DFT results

Calculations on a neutral N vacancy (next to 1 Ge and 2 Si) in Ge3Si3N8 (R3) (28-atom cell) with DFT (PBEsol) yield a mean outward relaxation of the nearest neighbours around the defect of -0.055 Å and a largest displacement of a host atom of 0.303 Å.
Calculations on a neutral tungsten-site vacancy (next to 3 S and 3 Te) in W2S2SeTe (P3m1) (24-site supercell) with r²SCAN+D3(BJ) yield a mean outward relaxation of the nearest neighbours around the defect of -0.013 Å and a largest displacement of a host atom of 0.340 Å.